r2SCAN+rVV10 gives Si2Cl6 adsorbed on α-cristobalite SiO2(101) with 4.9 F per nm² (coverage 0.61 per nm², intact) a min. nonbonded d(Si···F), Si in adsorbate, F in surface of 3.24 angstrom, a largest change in Si-Si bond length on adsorption of 0.031 angstrom and a largest Si-Cl bond length change upon adsorption of 0.012 angstrom.